monoclinic BaCd₂As₂ in #12 was studied in GGA-PBEsol, where its shear modulus (Hill average) equals 27.94 GPa, its Young's modulus (Hill average) equals 70.99 GPa, its Poisson's ratio (Hill average) equals 0.271, its longitudinal speed of sound in a polycrystal equals 3.743 km/s, its transverse speed of sound in a polycrystal equals 2.099 km/s and its elastic Debye temperature equals 232.3 K.
Within PET-OMAD-S (machine-learned potential), AlGaF6 in R-3 is found to have a shear modulus (Hill average) of 50.78 GPa, a Young's modulus (Hill average) of 103.3 GPa, a highest zone-centre vibration of the computed cell of 662.8 cm⁻¹, an energy of mixing from AlF3 and GaF3 in the R-3c structure of 5.736 meV/atom, a Poisson's ratio (Hill average) of 0.017 and a longitudinal speed of sound in a polycrystal of 5.202 km/s.
rhombohedral zinc silicon nitride in #160 (-3% biaxial strain in the (0001) plane) was studied in GGA-PBEsol, where its shear modulus (Hill average) equals 97.07 GPa, its Young's modulus (Hill average) equals 253.9 GPa, its elastic constant C11 equals 386.6 GPa, its elastic constant C12 equals 150.6 GPa and its elastic constant C13 equals 119.1 GPa.
Within GGA-PBEsol, In2GaAlSb4 in P-42m is found to have a shear modulus (Hill average) of 23.64 GPa, a Young's modulus (Hill average) of 60.62 GPa, an elastic constant C11 of 68.55 GPa, an elastic constant C12 of 35.65 GPa, an elastic constant C13 of 35.31 GPa and an elastic constant C33 of 68.02 GPa.